Calculated properties

Q: What does transition-state theory on optB88-vdW//r2SCAN+rVV10 (no better than guessing on published processes) give for the initial uptake of dichlorobis(cyclopentadienyl)hafnium with no inhibitor on bare Pt(111) surface relative to amorphous SiO₂ with 4.1 OH nm⁻² (gas-phase precursor at a pressure of 10 Pa) (remark: r2SCAN+rVV10 missed its lab check on sticking probabilities; first steps on ideal surfaces, not a film's selectivity; one patch of a glass that a learned potential made; the limits are for a further step that takes 1 s or no time; the reference surface relaxed to a lower form; the slab has a lower form; this approach missed its lab check on selectivity; uptake on Pt(111) may be too high; uptake on SiO2 may be too low)?
A: The log10 uptake-rate ratio, Pt(111) over SiO₂, at 150 °C (lower bound) is 0.0 and the maximum log10 ratio of uptake rates, Pt(111) over SiO₂, at 150 °C (upper bound) is 1.1.